First-principles data

reaction Ru(cod)(CO)3(g) + 8 O2(g) → Ru(s) + 8 CO2(g) + 3 CO(g) + 6 H2(g), cod: 1,5-cyclooctadiene
functional: CCSD(T) with measured sublimation enthalpies
ΔH_rxn(298 K): -32.28 eV

the reaction MoO2Br2(g) + 1/2 chd(g) → Mo(s) + 1/3 C6H6(g) + CO2(g) + 2 HBr(g), chd: 1,3-cyclohexadiene
functional: CCSD(T) with measured sublimation enthalpies
ΔH_rxn(298 K): 0.23 eV

the reaction Ir(EtCp)(CO)2(g) + 1/2 H2O2(g) → Ir(s) + cyclo[C(CHCH3)CHCHCHCH](g) + 2 CO(g) + H2O(g)
functional: ωB97M(2) with measured sublimation enthalpies
remark: the same calculation in ωB97M-V missed its lab check
ΔH_rxn(298 K): 0.95 eV

reaction Rh(EtCp)(cod)(g) + 15 (CH3)2NNH2(g) → Rh(s) + 15 CH3NCH2(g) + 15 HCN(g) + 51/2 H2(g), cod: 1,5-cyclooctadiene
functional: ωB97M-V with measured sublimation enthalpies
remark: this method missed its lab check
ΔH_rxn(298 K): 21.29 eV